Relaxed structures from a DFT study of interstitial H near the interface of monoclinic ZrO2(001) on amorphous SiO2

They can include metastable forms and reference structures, such as a clean host or a free molecule. Learned potentials proposed many of the starting structures, and made any amorphous part.

A periodic cell (HO178Si39Zr50, charge -1), relaxed in r2SCAN:
268
Lattice="11.5549 0 0 0.1303 11.6515 0 0 0 26.6745" pbc="T T T"
O 10.607 1.858 0.101
O 0.553 4.131 0.051
O 2.902 8.718 0.076
O 8.028 8.925 0.109
O 3.49 11.429 0.054
O 1.181 6.813 0.195
O 6.229 4.209 0.308
O 2.797 2.311 0.483
O 9.752 5.362 0.541
O 0.6 9.398 0.479
O 7.509 0.288 0.605
Zr 5.738 11.502 0.693
O 5.484 7.096 0.757
Zr 3.559 6.837 0.993
Zr 10.093 9.092 0.993
Zr 0.806 2.264 1.246
Zr 7.842 4.532 1.248
Zr 9.196 0.798 1.402
Zr 4.787 3.226 1.397
Zr 2.44 10.194 1.54
Zr 0.149 5.644 1.6
Zr 6.881 8.047 1.679
O 1.22 0.336 1.777
O 8.399 2.722 1.819
O 3.68 4.936 1.767
O 5.949 9.824 1.906
O 10.755 7.437 2.03
O 5.516 1.469 2.363
O 10.204 10.789 2.401
O 7.809 6.221 2.475
O 0.922 3.823 2.561
O 3.324 8.455 2.568
O 8.7 8.732 2.743
O 10.914 1.762 2.761
O 6.359 4.045 2.844
O 1.752 6.33 2.807
O 3.918 11.065 2.765
O 3.551 2.873 3.225
O 10.414 5.173 3.242
O 1.246 9.823 3.237
O 8.184 0.565 3.281
O 5.918 7.641 3.496
Zr 0.227 0.017 3.685
Zr 7.218 2.327 3.732
Zr 2.66 4.66 3.739
Zr 9.587 7.045 3.762
Zr 4.891 9.443 3.776
Zr 4.013 1.075 4.041
Zr 1.797 8.024 4.134
Zr 8.744 10.4 4.117
Zr 10.954 3.4 4.187
Zr 6.385 5.747 4.202
O 1.965 0.779 4.436
O 8.944 3.056 4.546
O 4.379 5.406 4.516
O 6.724 10.087 4.507
O 11.339 7.601 4.604
O 5.903 1.348 5.05
O 1.323 3.682 5.129
O 8.287 5.999 5.147
O 10.624 10.674 5.05
O 3.668 8.335 5.175
O 11.265 1.499 5.374
O 6.682 3.824 5.429
O 2.104 6.139 5.44
O 9.059 8.472 5.427
O 4.426 10.825 5.367
O 3.622 2.106 5.914
O 1.367 9.129 5.864
O 8.341 11.444 5.933
O 10.589 4.454 5.985
O 6.007 6.686 6.073
Zr 1.615 1.761 6.342
Zr 8.557 4.112 6.414
Zr 3.966 6.408 6.435
Zr 10.965 8.697 6.408
Zr 6.337 11.05 6.357
Zr 9.972 0.444 6.734
Zr 5.361 2.783 6.757
Zr 0.797 5.121 6.835
Zr 3.118 9.742 6.775
Zr 7.751 7.433 6.864
O 2.193 11.564 7.091
O 9.085 2.294 7.198
O 4.45 4.595 7.211
O 6.796 9.232 7.193
O 11.441 6.926 7.283
O 6.259 1.082 7.69
O 10.93 10.402 7.655
O 1.667 3.397 7.755
O 8.638 5.724 7.819
O 4.032 8.041 7.784
O 0.117 1.298 8.003
O 4.827 10.636 7.963
O 7.091 3.662 8.056
O 2.501 5.976 8.095
O 9.458 8.259 8.103
O 1.827 9.324 8.42
O 8.847 0.091 8.541
O 4.283 2.448 8.571
O 11.234 4.744 8.666
O 6.682 7.089 8.733
Zr 1.088 11.195 8.929
Zr 7.988 1.916 8.978
Zr 3.363 4.271 9.061
Zr 5.63 8.907 9.063
Zr 10.345 6.584 9.158
Zr 4.753 0.62 9.336
Zr 0.173 2.928 9.43
Zr 9.415 9.939 9.396
Zr 7.161 5.276 9.507
Zr 2.581 7.728 9.522
O 2.738 0.192 9.739
H 3.676 9.368 9.692
O 7.469 9.54 9.841
O 9.739 2.424 9.968
O 5.168 4.857 9.974
O 0.545 7.171 9.988
O 11.308 10.229 10.239
O 6.65 0.897 10.298
O 2.038 3.199 10.364
O 9.05 5.416 10.465
O 4.606 7.634 10.533
O 0.483 0.995 10.617
O 7.429 3.327 10.614
O 5.331 10.409 10.627
O 2.877 5.631 10.718
O 9.767 7.947 10.838
O 4.349 1.651 11.127
O 2.048 8.901 11.204
O 9.031 11.09 11.185
O 11.351 3.928 11.325
Zr 2.335 1.21 11.602
O 6.805 6.128 11.636
Zr 9.298 3.66 11.673
Zr 4.771 5.951 11.739
Zr 7.148 10.519 11.732
Zr 0.095 8.295 11.799
Zr 3.857 9.565 11.823
Zr 6.184 2.226 11.855
Zr 10.828 11.638 11.895
Zr 1.579 4.644 12.114
O 3.064 11.233 12.42
Zr 8.493 7.072 12.488
O 7.651 8.826 12.533
O 5.041 3.84 12.627
O 1.468 6.91 12.646
O 11.059 9.921 12.763
O 9.705 1.661 12.928
O 2.562 2.909 12.933
O 7.258 0.692 12.972
O 7.671 3.102 13.138
O 3.978 7.872 13.072
O 0.697 0.645 13.235
O 9.454 4.962 13.197
O 5.508 10.575 13.175
O 10.585 7.109 13.317
O 3.338 5.497 13.381
Si 4.021 3.059 13.634
Si 2.735 6.987 13.65
O 4.767 1.553 13.696
Si 8.296 1.727 13.737
O 0.491 4.809 13.752
Si 10.691 5.61 14.04
Si 5.04 0.008 14.314
O 1.567 9.902 14.347
O 8.179 6.968 14.5
Si 0.824 11.376 14.549
O 3.885 3.515 15.138
O 2.276 7.481 15.138
O 10.867 11.116 15.135
O 3.936 11.091 15.155
O 8.201 1.691 15.366
O 6.133 0.234 15.48
O 10.497 5.394 15.642
Si 1.599 8.874 15.614
O 9.043 9.198 15.667
O 1.517 0.388 15.805
Si 8.345 7.731 15.889
O 11.61 8.744 16.076
Si 10.434 9.878 16.099
Si 6.884 1.384 16.31
Si 2.913 11.189 16.377
O 5.984 2.736 16.53
Si 4.592 3.588 16.57
O 6.888 7.903 16.553
O 2.452 9.667 16.762
O 4.762 5.166 16.873
O 9.188 6.985 17.093
Si 10.385 5.904 17.164
O 3.43 0.306 17.636
O 3.507 2.974 17.592
O 0.23 6.582 17.618
O 10.31 10.473 17.586
O 4.653 7.745 17.735
O 7.211 0.777 17.777
Si 6.156 8.375 17.89
Si 4.257 6.191 18.026
O 6.369 9.969 17.979
O 10.132 4.757 18.329
O 2.683 6.068 18.296
Si 3.079 1.676 18.433
O 1.503 1.672 18.765
Si 7.073 11.177 18.797
Si 1.232 6.453 18.87
Si 10.129 10.734 19.153
O 5.069 5.705 19.338
O 6.714 7.77 19.304
O 8.526 10.814 19.45
O 10.781 0.44 19.55
O 1.313 7.847 19.667
O 3.99 1.731 19.752
Si 10.826 4.45 19.793
Si 0.387 1.497 19.929
O 0.652 5.303 19.854
O 10.833 9.535 19.997
O 5.991 11.49 19.96
O 11.181 2.906 20.068
Si 6.217 6.488 20.151
O 7.467 5.513 20.405
Si 0.728 9.049 20.547
O 1.829 10.252 20.508
Si 4.842 0.805 20.753
O 9.873 4.875 21.035
O 1.187 1.023 21.283
O 3.694 0.011 21.623
O 5.846 1.764 21.568
Si 8.397 5.041 21.64
O 5.535 6.876 21.58
Si 2.217 11.354 21.652
O 5.279 4.259 22.066
O 0.562 8.594 22.098
O 7.794 3.618 22.206
Si 6.283 3.042 22.435
Si 5.093 5.757 22.666
O 8.361 6.212 22.784
O 1.743 10.707 23.084
O 3.594 5.882 23.191
Si 0.767 9.431 23.468
O 6.092 2.516 23.961
O 6.062 5.895 23.956
O 10.89 9.918 24.015
Si 7.467 6.655 24.083
O 7.213 8.228 24.32
O 10.218 0.712 24.392
O 1.718 4.729 24.41
O 11.352 3.005 24.473
O 8.382 10.486 24.544
O 3.562 1.463 24.63
Si 3.233 5.212 24.634
O 1.356 8.479 24.633
O 10.792 5.525 24.813
Si 9.906 10.867 24.861
Si 4.834 2.463 24.959
O 4.165 3.926 24.989
Si 0.341 4.391 25.12
Si 11.202 1.623 25.258
O 8.227 6.075 25.397
Si 7.372 9.491 25.351
O 1.146 1.053 25.68
O 3.462 6.249 25.794
Si 9.784 6.262 25.841
O 6.035 10.277 25.766
Si 2.774 1.104 26.011
O 10.227 7.777 26.053
Si 1.401 8.294 26.238
O 5.267 1.867 26.415
O 10.061 10.862 26.477

A periodic cell (HO178Si39Zr50, charge -1), relaxed in r2SCAN:
268
Lattice="11.5549 0 0 0.1303 11.6515 0 0 0 26.6745" pbc="T T T"
O 0.582 4.146 0.05
O 10.611 1.887 0.106
O 2.919 8.728 0.104
O 8.041 8.931 0.102
O 3.495 11.433 0.059
O 1.187 6.835 0.194
O 6.238 4.206 0.29
O 2.81 2.313 0.494
O 9.783 5.377 0.547
O 0.617 9.42 0.501
O 7.525 0.299 0.602
Zr 5.757 11.51 0.659
O 5.484 7.08 0.812
Zr 3.548 6.843 1.026
Zr 10.104 9.11 0.993
Zr 0.817 2.278 1.248
Zr 7.848 4.554 1.226
Zr 9.21 0.818 1.403
Zr 4.796 3.233 1.382
Zr 0.166 5.659 1.597
Zr 2.454 10.21 1.561
Zr 6.889 8.07 1.673
O 1.228 0.351 1.789
O 8.408 2.746 1.808
O 3.671 4.926 1.761
O 5.936 9.839 1.885
O 10.769 7.455 2.027
O 5.529 1.485 2.353
O 10.223 10.811 2.413
O 7.828 6.241 2.462
O 0.938 3.84 2.56
O 3.338 8.476 2.591
O 8.713 8.76 2.731
O 10.924 1.783 2.764
O 6.37 4.072 2.824
O 1.779 6.359 2.794
O 3.921 11.085 2.784
O 3.58 2.894 3.246
O 10.439 5.196 3.248
O 8.205 0.593 3.281
O 1.267 9.848 3.277
O 5.971 7.687 3.521
Zr 0.235 0.038 3.697
Zr 7.223 2.35 3.712
Zr 2.673 4.678 3.733
Zr 9.599 7.067 3.745
Zr 4.909 9.466 3.777
Zr 4.022 1.091 4.044
Zr 8.762 10.425 4.115
Zr 10.965 3.415 4.183
Zr 6.4 5.766 4.183
Zr 1.811 8.038 4.153
O 1.972 0.809 4.437
O 8.95 3.075 4.536
O 4.388 5.475 4.471
O 6.739 10.153 4.478
O 11.348 7.635 4.599
O 5.92 1.37 5.049
O 1.332 3.699 5.126
O 8.304 6.019 5.136
O 10.646 10.68 5.076
O 3.69 8.359 5.179
O 11.268 1.514 5.387
O 6.684 3.846 5.404
O 2.109 6.157 5.42
O 9.06 8.496 5.4
O 4.444 10.848 5.377
O 3.635 2.088 5.934
O 1.391 9.098 5.938
O 8.364 11.461 5.941
O 10.59 4.466 5.98
O 6.022 6.678 6.078
Zr 1.624 1.774 6.348
Zr 6.356 11.097 6.342
Zr 8.562 4.11 6.4
Zr 3.977 6.445 6.412
Zr 10.958 8.727 6.401
Zr 5.373 2.808 6.746
Zr 9.987 0.459 6.77
Zr 0.794 5.132 6.817
Zr 7.778 7.447 6.822
Zr 3.151 9.771 6.784
O 4.389 4.589 7.125
O 6.808 9.253 7.126
O 2.188 11.578 7.095
O 9.082 2.305 7.204
O 11.442 6.948 7.275
O 6.263 1.097 7.696
O 1.667 3.414 7.744
O 10.972 10.403 7.697
O 8.651 5.735 7.807
O 4.043 8.062 7.789
O 0.122 1.314 8.029
O 7.084 3.682 8.022
O 4.846 10.639 7.985
O 2.477 5.995 8.053
O 9.454 8.291 8.078
O 2.016 9.41 8.539
O 8.876 0.118 8.567
O 4.333 2.504 8.592
O 11.236 4.764 8.657
O 6.749 7.164 8.703
Zr 7.958 1.934 9.001
Zr 3.361 4.289 9.018
Zr 5.749 8.945 8.999
Zr 1.128 11.247 8.98
Zr 10.326 6.603 9.13
Zr 4.754 0.651 9.357
Zr 0.158 2.945 9.439
Zr 9.473 9.962 9.426
Zr 7.179 5.3 9.467
Zr 2.511 7.651 9.476
O 2.74 0.29 9.735
O 5.148 5.08 9.781
O 7.475 9.646 9.799
O 9.711 2.444 9.968
O 0.545 7.163 9.972
O 6.636 0.909 10.331
O 2.032 3.25 10.344
O 11.369 10.244 10.279
O 4.45 7.909 10.403
O 9.056 5.478 10.471
O 7.395 3.413 10.588
O 5.222 10.377 10.608
O 0.498 1.038 10.683
O 2.871 5.698 10.652
O 9.799 8.023 10.782
O 4.329 1.658 11.131
O 2.115 8.903 11.153
O 9.065 11.074 11.211
O 11.322 3.923 11.308
O 6.785 6.301 11.496
Zr 4.773 6.073 11.619
Zr 2.376 1.258 11.681
Zr 9.256 3.681 11.661
Zr 7.122 10.588 11.719
Zr 0.14 8.342 11.782
Zr 3.898 9.526 11.947
Zr 10.732 0.001 11.962
Zr 6.106 2.289 11.953
Zr 1.55 4.654 12.049
O 5.079 4.165 12.343
Zr 8.512 7.127 12.421
O 3.034 11.192 12.364
O 7.69 8.892 12.457
O 1.49 6.906 12.613
O 11.091 9.916 12.807
O 2.635 3.033 12.898
O 7.234 0.652 12.957
O 9.724 1.585 12.972
O 7.751 3.074 13.108
O 4.007 7.724 13.054
O 9.424 5.006 13.164
O 10.594 7.125 13.233
O 0.779 0.572 13.316
O 3.308 5.396 13.301
O 5.446 10.325 13.275
O 5.035 2.181 13.634
Si 4.095 3.522 13.56
Si 2.731 6.881 13.642
Si 8.282 1.662 13.723
O 0.469 4.819 13.699
Si 10.68 5.637 13.99
O 1.649 9.682 14.331
H 3.891 0.498 14.382
O 8.154 7.025 14.422
Si 5.002 11.121 14.629
Si 0.994 11.213 14.567
O 4.023 3.935 15.112
O 2.266 7.277 15.143
O 11.058 11.027 15.24
O 8.155 1.581 15.34
O 6.109 0.051 15.479
O 10.502 5.453 15.595
Si 1.489 8.63 15.591
O 8.976 9.254 15.608
O 1.864 0.086 15.749
O 4.215 10.128 15.676
Si 8.29 7.772 15.825
O 11.455 8.496 15.826
Si 10.441 9.761 16.053
Si 6.83 1.247 16.259
O 5.941 2.588 16.484
Si 4.565 3.45 16.534
O 6.832 7.917 16.49
Si 2.979 10.703 16.556
O 2.123 9.353 16.909
O 9.133 7.015 17.024
Si 10.336 5.942 17.119
O 3.39 2.555 17.202
O 4.79 4.859 17.292
O 0.157 6.626 17.646
O 10.384 10.195 17.597
O 7.197 0.667 17.734
O 4.625 7.576 17.693
Si 6.084 8.3 17.85
O 3.49 11.565 17.82
O 6.241 9.896 18.009
O 10.063 4.763 18.248
Si 4.191 6.072 18.166
Si 3.013 1.437 18.291
O 2.595 5.984 18.276
O 1.44 1.518 18.647
Si 7.027 11.094 18.767
Si 1.169 6.404 18.88
Si 10.098 10.586 19.122
O 6.678 7.709 19.259
O 8.488 10.665 19.37
O 10.709 0.333 19.457
O 3.964 1.715 19.566
O 4.858 5.827 19.615
Si 10.748 4.382 19.699
O 1.289 7.756 19.739
Si 0.31 1.407 19.804
O 0.576 5.221 19.812
O 11.099 2.822 19.889
O 6 11.503 19.954
O 10.788 9.45 20.061
Si 6.171 6.525 20.228
O 7.396 5.497 20.406
O 1.786 10.197 20.484
Si 4.785 0.832 20.641
Si 0.7 8.984 20.577
O 9.806 4.781 20.96
O 1.097 0.985 21.185
O 3.627 0.049 21.51
O 5.713 1.844 21.48
Si 8.353 4.99 21.605
Si 2.163 11.349 21.579
O 5.65 6.967 21.712
O 5.27 4.329 22.105
O 0.568 8.568 22.142
O 7.75 3.569 22.165
Si 6.221 3.052 22.395
Si 5.126 5.818 22.734
O 8.363 6.139 22.78
O 1.73 10.734 23.042
O 3.621 5.959 23.238
Si 0.782 9.454 23.475
O 6.051 2.477 23.907
O 6.083 5.894 24.038
O 10.909 9.942 24.033
Si 7.502 6.636 24.083
O 7.276 8.22 24.301
O 10.221 0.737 24.4
O 1.74 4.747 24.401
O 11.372 3.022 24.475
O 8.399 10.502 24.544
O 3.539 1.467 24.63
Si 3.25 5.232 24.65
O 1.391 8.531 24.653
O 10.824 5.547 24.817
Si 4.821 2.459 24.936
Si 9.92 10.889 24.867
O 4.172 3.931 24.982
Si 0.367 4.408 25.119
Si 11.208 1.645 25.264
Si 7.398 9.486 25.332
O 8.264 6.077 25.407
O 1.143 1.065 25.703
O 6.055 10.269 25.746
O 3.472 6.24 25.836
Si 9.818 6.279 25.847
Si 2.775 1.107 26.02
O 10.249 7.798 26.056
Si 1.418 8.322 26.252
O 5.271 1.866 26.392
O 10.072 10.885 26.485

A periodic cell (HO178Si39Zr50, charge -1), relaxed in r2SCAN:
268
Lattice="11.5549 0 0 0.1303 11.6515 0 0 0 26.6745" pbc="T T T"
O 0.546 4.125 0.04
O 3.479 11.422 0.041
O 10.597 1.855 0.089
O 2.896 8.716 0.069
O 8.023 8.924 0.098
O 1.176 6.808 0.19
O 6.221 4.205 0.294
O 2.789 2.302 0.478
O 9.749 5.358 0.533
O 0.594 9.391 0.478
O 7.501 0.283 0.597
O 5.48 7.09 0.743
Zr 5.728 11.5 0.683
Zr 3.555 6.836 0.985
Zr 10.085 9.088 0.984
Zr 0.798 2.258 1.235
Zr 7.835 4.529 1.232
Zr 9.189 0.794 1.391
Zr 4.779 3.226 1.386
Zr 2.431 10.19 1.534
Zr 0.146 5.638 1.591
Zr 6.877 8.042 1.664
O 1.205 0.326 1.765
O 8.391 2.718 1.805
O 3.668 4.934 1.754
O 5.943 9.818 1.89
O 10.75 7.432 2.019
O 5.511 1.467 2.352
O 10.201 10.785 2.395
O 0.919 3.817 2.55
O 7.805 6.217 2.461
O 3.316 8.451 2.558
O 10.905 1.76 2.748
O 8.696 8.729 2.728
O 3.916 11.066 2.741
O 6.354 4.044 2.829
O 1.743 6.329 2.806
O 3.556 2.878 3.223
O 10.409 5.167 3.232
O 8.178 0.56 3.269
O 1.253 9.825 3.258
O 5.915 7.639 3.48
Zr 0.218 0.015 3.679
Zr 7.21 2.323 3.716
Zr 2.654 4.66 3.733
Zr 9.58 7.038 3.744
Zr 4.885 9.439 3.754
Zr 4.006 1.072 4.027
Zr 1.789 8.015 4.14
Zr 8.741 10.396 4.105
Zr 10.949 3.393 4.174
Zr 6.379 5.743 4.186
O 1.958 0.791 4.411
O 8.937 3.049 4.531
O 4.373 5.418 4.497
O 6.721 10.079 4.492
O 11.33 7.595 4.596
O 5.9 1.343 5.036
O 10.624 10.656 5.05
O 1.314 3.678 5.117
O 8.284 5.991 5.131
O 3.668 8.336 5.158
O 4.421 10.828 5.337
O 11.253 1.488 5.362
O 6.675 3.822 5.413
O 2.1 6.134 5.434
O 9.046 8.463 5.406
O 3.616 2.089 5.91
O 1.367 9.069 5.919
O 8.341 11.44 5.916
O 10.579 4.445 5.973
O 6.004 6.691 6.057
Zr 1.605 1.753 6.331
Zr 6.332 11.057 6.33
Zr 8.551 4.09 6.401
Zr 3.963 6.419 6.423
Zr 10.945 8.686 6.401
Zr 9.972 0.424 6.735
Zr 5.351 2.788 6.745
Zr 0.784 5.107 6.825
Zr 7.76 7.421 6.835
Zr 3.134 9.744 6.761
O 2.157 11.547 7.054
O 9.068 2.27 7.186
O 4.434 4.6 7.181
O 6.83 9.24 7.186
O 11.441 6.924 7.292
O 6.242 1.073 7.675
O 1.658 3.385 7.74
O 10.951 10.377 7.661
O 8.634 5.715 7.798
O 4.029 8.046 7.774
O 4.826 10.61 7.914
O 0.097 1.294 7.993
O 7.087 3.654 8.038
O 2.477 5.953 8.08
O 9.441 8.249 8.094
O 8.837 0.062 8.528
O 2 9.383 8.52
O 4.303 2.482 8.564
O 11.22 4.73 8.652
O 6.694 7.092 8.711
Zr 1.09 11.21 8.935
Zr 7.967 1.892 8.973
Zr 3.357 4.255 9.047
Zr 5.706 8.904 9.022
Zr 10.315 6.568 9.15
Zr 4.732 0.604 9.314
Zr 0.151 2.915 9.425
Zr 9.423 9.928 9.421
Zr 7.16 5.265 9.482
Zr 2.499 7.637 9.495
O 2.7 0.307 9.669
O 5.157 4.944 9.924
O 7.453 9.502 9.889
O 9.707 2.413 9.957
O 0.546 7.109 9.995
O 11.324 10.198 10.23
O 6.632 0.865 10.29
O 2.011 3.216 10.347
O 9.029 5.392 10.433
O 4.411 7.781 10.377
O 5.102 10.427 10.452
O 0.453 0.982 10.62
O 7.387 3.327 10.597
O 2.877 5.629 10.713
O 9.805 7.932 10.812
O 4.337 1.661 11.103
O 2.143 8.88 11.157
O 9.02 11.061 11.168
O 11.318 3.908 11.312
Zr 2.337 1.179 11.608
O 6.78 6.247 11.606
Zr 9.264 3.655 11.665
Zr 4.772 5.984 11.714
Zr 6.162 2.187 11.841
Zr 0.149 8.311 11.78
Zr 7.094 10.402 11.789
H 5.897 8.82 11.882
Zr 4.012 9.488 11.939
Zr 10.802 11.628 11.893
Zr 1.552 4.62 12.078
O 3.076 11.198 12.348
O 5.051 3.913 12.548
Zr 8.52 7.138 12.541
O 1.472 6.894 12.645
O 8.056 8.997 12.743
O 11.108 9.912 12.745
O 9.693 1.646 12.921
O 2.563 2.916 12.91
O 7.24 0.665 12.97
O 7.66 3.083 13.118
O 4.011 7.703 13.074
O 0.697 0.625 13.244
O 9.442 4.975 13.173
O 5.462 10.663 13.204
O 10.595 7.115 13.33
O 3.289 5.392 13.383
Si 4.014 3.189 13.593
O 4.795 1.666 13.657
Si 8.278 1.705 13.722
O 0.478 4.791 13.731
Si 2.72 6.894 13.667
Si 10.685 5.601 14.027
Si 5.005 0.137 14.312
O 1.584 9.879 14.337
O 8.151 6.924 14.529
Si 0.792 11.334 14.54
O 3.931 3.554 15.129
O 2.293 7.45 15.14
O 10.825 11.049 15.089
O 3.848 11.285 15.108
O 8.195 1.689 15.354
O 6.078 0.299 15.502
O 10.493 5.373 15.63
Si 1.636 8.861 15.609
O 9.064 9.124 15.724
O 1.405 0.329 15.859
Si 8.331 7.677 15.924
O 0.104 8.745 16.113
Si 10.445 9.841 16.11
Si 6.887 1.419 16.317
Si 2.876 11.22 16.374
O 6.016 2.786 16.555
Si 4.612 3.617 16.571
O 6.874 7.882 16.577
O 2.541 9.654 16.717
O 4.767 5.194 16.888
O 9.149 6.899 17.122
Si 10.374 5.85 17.163
O 3.385 0.316 17.647
O 3.518 2.982 17.572
O 0.207 6.553 17.617
O 10.328 10.481 17.579
O 7.221 0.792 17.774
O 4.639 7.768 17.756
Si 6.147 8.387 17.904
Si 4.246 6.211 18.039
O 6.38 9.979 17.968
O 10.145 4.696 18.325
O 2.67 6.074 18.287
Si 3.075 1.701 18.433
O 1.502 1.732 18.78
Si 7.083 11.188 18.787
Si 1.216 6.44 18.864
Si 10.139 10.741 19.145
O 6.699 7.793 19.325
O 5.048 5.728 19.358
O 8.535 10.825 19.439
O 10.799 0.443 19.54
O 3.997 1.742 19.745
O 1.291 7.837 19.657
Si 10.825 4.434 19.803
Si 0.392 1.503 19.941
O 0.651 5.287 19.854
O 5.998 11.498 19.948
O 10.831 9.541 19.995
O 11.169 2.896 20.124
Si 6.206 6.504 20.164
O 7.454 5.523 20.404
Si 0.722 9.043 20.541
O 1.834 10.237 20.501
Si 4.845 0.807 20.742
O 9.863 4.891 21.028
O 1.198 1.008 21.282
O 3.701 0.002 21.606
O 5.845 1.765 21.566
Si 8.387 5.047 21.634
O 5.534 6.885 21.599
Si 2.226 11.338 21.644
O 5.274 4.261 22.061
O 0.558 8.587 22.092
O 7.789 3.621 22.198
Si 6.279 3.044 22.429
Si 5.087 5.756 22.671
O 8.351 6.211 22.785
O 1.754 10.692 23.077
O 3.585 5.878 23.187
Si 0.767 9.425 23.461
O 6.085 2.52 23.956
O 6.053 5.885 23.964
O 10.893 9.92 24.007
Si 7.456 6.651 24.084
O 7.2 8.224 24.315
O 10.209 0.71 24.382
O 1.708 4.726 24.4
O 11.341 3.002 24.461
O 8.38 10.479 24.532
O 3.555 1.46 24.621
Si 3.222 5.209 24.629
O 1.348 8.471 24.628
O 10.783 5.522 24.803
Si 9.903 10.862 24.852
Si 4.825 2.461 24.951
O 4.152 3.922 24.988
Si 0.331 4.387 25.11
Si 11.193 1.62 25.247
Si 7.365 9.49 25.34
O 8.218 6.074 25.399
O 1.137 1.052 25.669
O 3.452 6.249 25.786
Si 9.779 6.26 25.835
O 6.029 10.279 25.754
Si 2.766 1.099 26
O 10.223 7.775 26.045
Si 1.395 8.289 26.233
O 5.258 1.863 26.407
O 10.056 10.858 26.468
